DFT results

- 4H-SiC (space group P63mc), In on C's site, on the 2b site with 4 Si neighbours at a mean 1.88 Å: DFT (r2SCAN) distance from the In atom to its nearest neighbour, Si (charge +4) 2.37 Å, displacement of the In atom from the lattice site (charge +4) 0.10 Å, distance from the In atom to its nearest neighbour, Si (charge 0) 2.27 Å, displacement of the In atom from the lattice site (charge 0) 0.04 Å, distance from the In atom to its nearest neighbour, Si (charge -1) 2.26 Å, displacement of the In atom from the lattice site (charge -1) 0.00 Å